Calculated properties

## CuPrO3 in No. 167
HSE06 results
remark: 4f levels left out
theoretical band gap: 1.86 eV

## Ti2NbO5 in C2/m
r²SCAN+U results
theoretical E_g^dir: 0.41 eV

## Zr3O(0001) slab in No. 148
r2SCAN results
surface energy γ: 1.56 J/m²

## BiCuSb2 in No. 129
r²SCAN+rVV10 results
D_calc: 8.04 g/cm3
ΔE vs. competing phases: 192 meV/atom
cohesive energy: 2.88 eV per atom
total DOS at the Fermi energy: 0.53 per eV per atom